DFT results

Within DFT (r2SCAN), YRuSi3 (I4mm, tetragonal) (remark: metallic, and in good metals electrons carry most of the heat) is found to have a Pugh ratio (K/G) of 2.24, a longitudinal acoustic velocity of 6.20 km/s, a shear wave velocity of 3.28 km/s, a mean sound velocity vm of 3.67 km/s, a Debye temperature (ΘD) of 425 K and a minimum lattice contribution to the thermal conductivity of 1.1 W m-1 K-1.
Within DFT (r2SCAN), La2MoMnSi2C (Cm, monoclinic) is found to have a 11 component of the elastic stiffness tensor in Voigt notation of 171 GPa, a 12 component of the elastic stiffness tensor in Voigt notation of 39.8 GPa, a 13 component of the elastic stiffness tensor in Voigt notation of 30.3 GPa, a 22 component of the elastic stiffness tensor in Voigt notation of 136 GPa, a 23 component of the elastic stiffness tensor in Voigt notation of 63.2 GPa and a 33 component of the elastic stiffness tensor in Voigt notation of 135 GPa.
Within r2SCAN+U, ScWO4 (Cmmm, orthorhombic) is found to have a mean Bader effective charge QB of Sc of 2.16 e, a mean Bader effective charge QB of W of 2.91 e and a mean Bader effective charge QB of O of -1.27 e.
Within r2SCAN+rVV10, C13H17NO4 (P-1, triclinic) is found to have a volume of 8.6 Å^3/atom.
Within DFT (r2SCAN), La2FeNiSi4 (Amm2, orthorhombic) is found to have an electron occupation of the 5d subshell per lanthanum atom of 2.4, a band center ε_5d − EF of occupied La states of -2.64 eV, an electron occupation of the 4f subshell per lanthanum atom of 0.2, a band center ε_4f − EF of occupied La states of -1.94 eV, an electron occupation of the 3d subshell per iron atom of 6.9 and a band center ε_3d − EF of occupied Fe states of -2.10 eV.
Within DFT (r2SCAN), EuAlH5 (P212121) is found to have an E_f of -0.41 eV atom⁻¹.
PbMnI4 (C2/m, monoclinic) was studied in hybrid DFT (HSE06), where its calculated Eg^dir equals 3.24 eV and its calculated Eg (with SOC) equals 2.54 eV.
AgIn(SeO3)2 (Pnma, orthorhombic) was studied in hybrid DFT (HSE06), where its calculated band gap Eg equals 4.70 eV.
Rh2InSn (P4/mmm, tetragonal) was studied in DFT (r2SCAN), where its average atomic basin volume of rhodium from Bader analysis equals 17.8 Å3, its average atomic basin volume of indium from Bader analysis equals 14.8 Å3 and its average atomic basin volume of tin from Bader analysis equals 16.3 Å3.
BaMo(PO4)2 (P-1, triclinic) was studied in r2SCAN+U, where its G-modulus equals 37.3 GPa, its tensile modulus equals 94.3 GPa, its negative ratio of transverse to axial strain equals 0.26, its crystal density equals 4.12 g/cm³, its B equals 56.2 GPa and its universal anisotropy factor AU equals 0.96.
Within DFT (r2SCAN), HfTi2NiIr2Al3 (Amm2, orthorhombic) is found to have a calculated Eg (with SOC) of 0.00 eV.
Within hybrid DFT (HSE06), CsRb2H3 (P-3m1) is found to have a calculated band gap Eg of 3.54 eV.
Sc2CoRh (P4/mmm, tetragonal) was studied in DFT (r2SCAN), where its main component Vzz of the EFG tensor at Sc equals -1.14 ×10²¹ V/m², its η of the EFG at Sc equals 0.67, its magnitude of the Sc quadrupole coupling constant equals 6.08 MHz, its highest NQR transition frequency for Sc equals 1.24 MHz, its main component Vzz of the EFG tensor at Co equals -0.37 ×10²¹ V/m² and its η of the EFG at Co equals 0.00.
ZnMn10N8 (C2/m, monoclinic) was studied in DFT (r2SCAN), where its average atomic basin volume of zinc from Bader analysis equals 10.9 Å3, its average atomic basin volume of manganese from Bader analysis equals 10.0 Å3 and its average atomic basin volume of nitrogen from Bader analysis equals 10.6 Å3.
Ba2IrGa3 (P63/mmc) was studied in DFT (r2SCAN), where its unscreened free-carrier plasma energy ħω_p equals 3.52 eV, its lowest of the three principal unscreened plasma energies equals 2.99 eV, its lowest plasmon energy equals 11.44 eV, its solar absorptance of an opaque sample equals 47 %, its VLT (10 nm film) equals 36 % and its spectral width of the indefinite-permittivity range equals 0.00 eV.
Sc3ZrPt4 (I4/mmm, tetragonal) was studied in DFT (r2SCAN), where its 3d-projected local density of states at the Fermi level per eV per scandium atom equals 0.64, its 4d-projected local density of states at the Fermi level per eV per zirconium atom equals 1.08 and its 5d-projected local density of states at the Fermi level per eV per platinum atom equals 0.29.